TiIrO4 (Cmmm, orthorhombic), (010) face, 6.4 Å film by DFT-PBEsol => mean distance to the nearest neighbour 1.902 Å, distance between the film's outermost nuclei 5.885 Å, shortest distance between two atoms 1.806 Å
Si2GeC (P-4m2) by DFT-r2SCAN => density 3.881 g/cm³, mean distance to the nearest neighbour 2.074 Å, mean distance from C to its 4 nearest neighbours 1.999 Å, mean distance from Ge to its 4 nearest neighbours 2.299 Å
Al3PAsSb (P3m1, trigonal), neutral Al vacancy defect (Vac(Al)) (next to 3 P and 1 Sb), 24-atom cell by DFT-PBE (remark: doubtful: the moment doesn't fit the electron count, so bands are partly filled on this k-mesh) => net spin moment of the cell 0.669 μB, largest spin moment on one atom 0.058 μB
zinc-blende InP (F-43m), (110) surface, 4.2 Å film by optB86b-vdW => electron affinity 3.76 eV; vs lab value: electron affinity = 4.38 eV (single crystal, (110) face, photoelectric threshold minus gap)
lead(II) bromide (P42/mnm, tetragonal), (100) face, 17.6 Å film by DFT-PBEsol => mean distance to the nearest neighbour 2.928 Å, distance between the film's outermost nuclei 15.91 Å, shortest distance between two atoms 2.866 Å
PdNi (R-3m, rhombohedral), (11-20) face, 8.1 Å film by DFT-PBEsol (remark: doubtful: it includes the strain energy of another functional's geometry) => surface energy 2.26 J/m2
Cu5SbAsO10 (P1) by DFT-r2SCAN => volume 11.9 Å³/atom
InGa4P5 (R3m, rhombohedral), (11-20) face, 5.9 Å film by DFT-PBEsol => surface energy 0.85 J/m2
4H-silicon carbide, (10-10) face, 8.0 Å film, hydrogen-capped by PET-OMat-S (machine-learned potential) => surface energy relative to the bulk and H2 molecules -0.168 J/m²
InGa3Se4 (P3m1), neutral Ga vacancy (site 1 of 3), 32-atom cell, from the pure elements by PBE+D3(BJ) => formation energy 2.56 eV
Ni12AlGaSi2 (I4/mmm, tetragonal) by DFT (LDA) => energy of mixing from Ni6GaSi and Ni6AlSi in the P4/mmm structure 1.264 meV/atom
InGaN2 (P3m1, trigonal), (11-20) face, 10.1 Å film by DFT-PBEsol => ionization energy 5.43 eV